tetragonal Nb2Zr2N3 (No. 139); PBE; V/N: 13 Å³ per atom
SrIrCd4 (Pmma), +3% biaxial strain in the (001) plane; PET-MAD-S 1.6 (machine-learned potential); V/N: 24 Å³ per atom